Simulation summary

Calculations on Al2 Co1 Ti1 [R-3m] with DFT-PBEsol (remark: doubtful: the cell is unstable against strain in DFT) yield an elastic stiffness c11 of 193.7 GPa, an elastic stiffness c12 of 89.40 GPa, an elastic stiffness c13 of 78.36 GPa, an elastic stiffness c33 of 264.0 GPa and an elastic stiffness c44 of 30.37 GPa.